{"formula": "cubic CZr", "sg": "Fm-3m, no. 225", "case": "V_C–O complex, O adjacent to 6 Zr", "xc": "r2SCAN", "remark": "not checked against measurements", "interstitial O–vacancy binding energy without zero-point correction (positive = attractive) [eV]": 4.51, "vacancy trapping energy of interstitial oxygen with zero-point correction (positive when trapping is favorable) [eV]": 4.51}